First-principles data

## monoclinic hafnium dioxide, B$_{i}$, net magnetization 0 μB (q = +3), 1 μB (q = +2), metastable geometry for q = +2
HISS results
remark: one charge is never the lowest (negative U); the host also self-traps holes; such values missed their lab check
vertical transition energy for radiative hole capture, initial charge state +2: 4.49 eV